Task: estimate the r²SCAN result for a neutral As vacancy (site 1 of 3) in rhombohedral Al<sub>5</sub>GaPAs<sub>5</sub> [R3, #146] (24-atom cell, from the pure elements).
Answer: E<sub>f</sub> 4.58 eV

Q: What does HSE give for a neutral Sn antisite on the Ag site (site 1 of 2) in monoclinic Ag<sub>2</sub>SnSb (silver tin antimonide) [P2<sub>1</sub>/m, #11] (32-atom cell, from the pure elements) (remark: doubtful: it includes the strain energy of another functional's geometry)?
A: The E<sub>f</sub> is 0.50 eV.

Q: What does r²SCAN give for a neutral Zn antisite on the Mg site (site 4 of 4) in trigonal ordered Mg<sub>0.5</sub>Cd<sub>0.125</sub>Zn<sub>0.375</sub>O [P3m1, #156] (48-atom cell, from the pure elements)?
A: The E<sub>f</sub> is 2.43 eV.

Task: estimate the LDA result for a neutral As vacancy in Al4PAsSb2 [I-4] (40-atom cell, from the pure elements) (remark: doubtful: it includes the strain energy of another functional's geometry).
Answer: E<sub>f</sub> 3.97 eV

Q: What does HSE give for a neutral Sr vacancy in SrNiH6 [R-3m] (32-atom cell, from the pure elements) (remark: doubtful: it includes the strain energy of another functional's geometry)?
A: The E<sub>f</sub> is 9.03 eV.

Q: What does HSE give for a neutral Ir-on-Co antisite in W2IrCo [P4/mmm] (32-atom cell, from the pure elements) (remark: doubtful: it includes the strain energy of another functional's geometry)?
A: The E<sub>f</sub> is -1.54 eV.

Task: estimate the PET-OMat-S (machine-learned potential) result for a neutral Mg vacancy (next to 1 Se and 3 Te) in Mg2Zn3Se4Te [R3m] (40-atom cell, from the pure elements).
Answer: E<sub>f</sub> 2.69 eV

Q: What does LDA give for a neutral Se vacancy in rhombohedral Pb<sub>3</sub>MgS<sub>3</sub>Se [R3m, #160] (32-atom cell, from the pure elements) (remark: doubtful: it includes the strain energy of another functional's geometry)?
A: The E<sub>f</sub> is 2.34 eV.

Task: estimate the r²SCAN result for a neutral Sb self-interstitial in cubic Ba<sub>4</sub>Sb<sub>3</sub> (barium antimonide) [I-43d, #220] (28-atom cell, Ba-rich).
Answer: E<sub>f</sub> 2.84 eV

Q: What does HSE give for a neutral Se vacancy (site 3 of 3) in orthorhombic Pb<sub>3</sub>SnSe<sub>4</sub> (lead tin selenide) [Pmn2<sub>1</sub>, #31] (32-atom cell, from the pure elements) (remark: doubtful: it includes the strain energy of another functional's geometry)?
A: The E<sub>f</sub> is 2.25 eV.

Q: What does WC give for a neutral As vacancy (site 2 of 3) in monoclinic Ga<sub>2</sub>In<sub>4</sub>As<sub>5</sub>Sb [P2, #3] (24-atom cell, from the pure elements) (remark: doubtful: it includes the strain energy of another functional's geometry)?
A: The E<sub>f</sub> is 2.42 eV.

Task: estimate the r2SCAN+D3(BJ) result for a neutral Ti vacancy in TiPt2S2Se4 [P-3m1] (36-atom cell, from the pure elements).
Answer: E<sub>f</sub> 7.37 eV